First-principles data

## InTlSe$_{2}$ (No. 160), temperature: 600, doping: 19
a constant relaxation time in r²SCAN with spin-orbit coupling results
Seebeck coefficient with 10¹⁹ electrons per cm³ at 600 K from the bands alone: -371 μV/K
Seebeck coefficient with 10¹⁹ holes per cm³ at 600 K from the bands alone: 360 μV/K

## Cs2AuBi (Cmcm), temperature: 600, doping: 19
a constant relaxation time in r²SCAN results
Seebeck coefficient with 10¹⁹ electrons per cm³ at 600 K from the bands alone: -412 μV/K
Seebeck coefficient with 10¹⁹ holes per cm³ at 600 K from the bands alone: 505 μV/K

## SnGe$_{4}$Te$_{5}$ (No. 160), temperature: 600, bands: hse06, doping: 19
Boltzmann transport at a constant relaxation time (r²SCAN's bands fitted to HSE06's, with spin-orbit coupling) results
Seebeck coefficient with 10¹⁹ electrons per cm³ at 600 K from the bands alone: -363 μV/K
conductivity mass with 10¹⁹ electrons per cm³ at 600 K: 0.21 mₑ
complexity factor with 10¹⁹ electrons per cm³ at 600 K: 8.2
peak power factor with electrons at 600 K for 10 fs: 104.6 μW/(cm K²)
peak power factor with electrons at 600 K for 10 fs along the best axis: 108.0 μW/(cm K²)
ratio of the best axis's peak power factor with electrons at 600 K to the worst axis's at that doping: 1.1